Calculated properties

crystal	case	functional	remark	elastic constant C44 [GPa]	elastic constant C55 [GPa]	elastic constant C66 [GPa]
Pca2₁ Hf0.5Zr0.5O2 with 12.5% Ta on cation sites and 6.25% N on anion sites	stress-free, one quasi-random Hf14Zr14Ta4O60N4 cell, single domain, axis 1 the long one and 3 along the polarization as counted from fluorite	LDA	not checked against measurements	91	98	138